First-principles data

- InS (Pnnm): DFT-r2SCAN K_0 29 GPa
- Lu2SnSe (R-3m, no. 166): DFT-r2SCAN K_0 63 GPa
- Au2In2SeS3 (Cm): DFT-PBEsol K_0 23 GPa
- CdPbP2 (I-42d, no. 122): PET-OMAD-S (machine-learned potential) K_0 55 GPa
- MgK2ZnH5F (I4mm, no. 107): DFT-PBEsol K_0 40 GPa
- VIrSi (F-43m, no. 216): PET-OMat-S (machine-learned potential) K_0 176 GPa
- Ca2SCl2 (P-3m1, no. 164): optB88-vdW K_0 31 GPa
- NbTa2 (Fd-3m): DFT-PBEsol K_0 196 GPa
- LiNaGeF6 (P312): DFT-PBEsol K_0 34 GPa
- VRh2Pt (P4/mmm, no. 123): PET-OMAD-S (machine-learned potential) K_0 268 GPa
- BaAu (P6_3/mmc, no. 194): DFT-PBEsol K_0 40 GPa
- Ba2AgAs (R-3m, no. 166): DFT-r2SCAN K_0 22 GPa
- ordered Hg0.4Cd0.6S0.2Se0.8 (Imm2, no. 44): PET-OMat-S (machine-learned potential) K_0 45 GPa
- Hg2GeTe4 (I-42m): MACE-MPA-0 (machine-learned potential) K_0 16 GPa
- BaPt2Zn2 (I4/mmm): PET-OMAD-S (machine-learned potential) K_0 94 GPa
- Hg3SSeTe (Cm): SevenNet-0 (machine-learned potential) K_0 39 GPa